W2MoGeC4 in P3m1, constrained to the W2MoSiC4 lattice | DFT (PBEsol) (remark: without LO-TO splitting) | top zone-centre optical mode 771 1/cm